Calculated properties

Compound & Space group & Case & Theory & Remark & Result \\
\hline
ScMn₂ & Fd3̄m, no. 227 & cell parameters taken from ScOs₂ & LDA & - & DOS near EF (about ±0.2 eV) 1.594 states/eV per atom; spin polarization near EF 28.93 %; largest on-site spin moment 0.278 Bohr magnetons \\
Hf₅AgIn₄ & P4/mmm, no. 123 & - & HSE06 & - & DOS near EF (about ±0.2 eV) 0.406 states/eV per atom \\
A15 W & - & uniaxial [110] strain of -1.5%, laterally clamped & r2SCAN & doubtful & DOS near EF (about ±0.2 eV) 0.325 states/eV per atom \\
γ-TiCu & P4/nmm & +2.25% shear strain between [110] and [001] & HSE06 & - & DOS near EF (about ±0.2 eV) 0.432 states/eV per atom; mean Fermi velocity ⟨vF⟩ 4.692 10⁵ m/s; strain energy 2.024 meV atom⁻¹; τ 1.855 GPa \\
CoGaGe & P4/nmm, no. 129 & (001) biaxial strain, ε = -2.4% & PBEsol & - & DOS near EF (about ±0.2 eV) 0.467 states/eV per atom; spin polarization near EF 21.63 %; largest on-site spin moment 0.384 Bohr magnetons; spin-orbit-induced magnetic anisotropy energy (positive for an easy axis) 0.013 meV atom⁻¹; Ku 0.151 MJ/m³; mL (most magnetic element) 0.021 Bohr magnetons \\
Ca₂TaO₃ & Immm, no. 71 & external pressure of 4 GPa & AM05 & - & DOS near EF (about ±0.2 eV) 0.372 states/eV per atom \\
YHfN₂ & R3̄m, no. 166 & - & PBEsol+SOC & - & DOS near EF (about ±0.2 eV) 0.217 states/eV per atom \\
La2Au6In & Fm-3m & - & vdW-DF-cx & doubtful & DOS near EF (about ±0.2 eV) 0.550 states/eV per atom \\
Ag5Sn2 & P-1 & - & r2SCAN+rVV10 & - & DOS near EF (about ±0.2 eV) 0.308 states/eV per atom \\
Sc₆C₂N & C2/m, no. 12 & cell parameters taken from Y₆C₂N & vdW-DF3-opt2 & - & DOS near EF (about ±0.2 eV) 1.268 states/eV per atom \\
ZrCoNi & Cmcm, no. 63 & - & PBEsol & - & DOS near EF (about ±0.2 eV) 0.877 states/eV per atom; Voigt–Reuss–Hill shear modulus 57.13 GPa; Young's modulus E in the Hill approximation 155.6 GPa; ν_VRH 0.361; longitudinal wave velocity of the polycrystalline aggregate 5.590 km s⁻¹; polycrystalline shear wave velocity 2.604 km s⁻¹ \\
ScZr2Au3Al3 & Amm2 & on the lattice of ScZr2Cu3Al3 & r2SCAN & - & DOS near EF (about ±0.2 eV) 0.336 states/eV per atom \\
TaNi₃ & Pm3̄m, no. 221 & - & MS2 & - & DOS near EF (about ±0.2 eV) 1.940 states/eV per atom; mean Fermi velocity ⟨vF⟩ 1.429 10⁵ m/s \\
Ti₆CoGa₂ & P6̄2m, no. 189 & - & HSE06 & - & DOS near EF (about ±0.2 eV) 0.811 states/eV per atom \\
HfNb3C2P2 & P3m1 & on the lattice of TiNb3C2P2 & r2SCAN & - & DOS near EF (about ±0.2 eV) 0.233 states/eV per atom \\
Cu₃In₂ & P3̄m1, no. 164 & - & r2SCAN & - & DOS near EF (about ±0.2 eV) 0.235 states/eV per atom \\
TiAu4 & I4/m & -1% biaxial strain in the (001) plane & r2SCAN+rVV10+SOC & doubtful: the average over energy may be far from the value at the Fermi level itself, and can even change the other way & DOS near EF (about ±0.2 eV) 0.608 states/eV per atom \\
C11b Cr₂Al & I4/mmm, no. 139 & uniaxial strain ε = +0.5% along [001] & TM & - & DOS near EF (about ±0.2 eV) 0.828 states/eV per atom; mean Fermi velocity ⟨vF⟩ 2.836 10⁵ m/s; strain energy 0.210 meV atom⁻¹; axial stress under uniaxial loading (tensile positive) 1.188 GPa \\
Cu2Ni & P-3m1 & - & r2SCAN+rVV10 & - & DOS near EF (about ±0.2 eV) 0.560 states/eV per atom; mean Fermi velocity ⟨vF⟩ 5.038 10⁵ m/s \\
Ca₂LaInSi & I4mm, no. 107 & - & PBEsol & - & DOS near EF (about ±0.2 eV) 1.015 states/eV per atom \\
Ag₂CuSn₂ & C2/m, no. 12 & - & PBEsol & - & DOS near EF (about ±0.2 eV) 0.342 states/eV per atom \\
Co₃Pd₂Ge₃ & P3m1, no. 156 & - & HSE06 & - & DOS near EF (about ±0.2 eV) 0.337 states/eV per atom; spin polarization near EF -55.64 %; largest on-site spin moment 1.984 Bohr magnetons \\
Mo₂Au & I4/mmm, no. 139 & external pressure of 20 GPa & r2SCAN & - & DOS near EF (about ±0.2 eV) 0.631 states/eV per atom; mean Fermi velocity ⟨vF⟩ 6.141 10⁵ m/s \\
TaSn₂S₂Se₄ & C2/m, no. 12 & +0.75% [010]/[100] shear strain & rev-vdW-DF2 & - & DOS near EF (about ±0.2 eV) 0.244 states/eV per atom; strain energy 0.086 meV atom⁻¹; τ 0.156 GPa \\
BaAl2SnO6 & P4/mmm & - & rSCAN & - & DOS near EF (about ±0.2 eV) 0.135 states/eV per atom \\
Tl₂Cu₂SnSe₄ & C2/m, no. 12 & - & HSE06 & - & DOS near EF (about ±0.2 eV) 0.095 states/eV per atom \\
HfTiRu3 & P4mm & - & SCAN+rVV10 & - & DOS near EF (about ±0.2 eV) 1.015 states/eV per atom \\
IrO₃ & R3̄c, no. 167 & - & LDA & - & DOS near EF (about ±0.2 eV) 0.482 states/eV per atom \\
CsEuTe2 & P63/mmc & +2.4% uniaxial strain along [0001], other dimensions held & v2-sregTM & - & DOS near EF (about ±0.2 eV) 1.115 states/eV per atom; spin polarization near EF 80.12 %; largest on-site spin moment 6.286 Bohr magnetons \\
Zr4N3 & R3m & +1.6% biaxial strain in the (0001) plane & LDA & doubtful: the average over energy may be far from the value at the Fermi level itself, and can even change the other way & DOS near EF (about ±0.2 eV) 0.669 states/eV per atom \\
RuSnPb & Ima2, no. 46 & - & HSE06 & - & DOS near EF (about ±0.2 eV) 0.507 states/eV per atom \\
Sc₃Tl & Pm3̄m, no. 221 & - & LDA & - & DOS near EF (about ±0.2 eV) 1.883 states/eV per atom; mean Fermi velocity ⟨vF⟩ 1.534 10⁵ m/s \\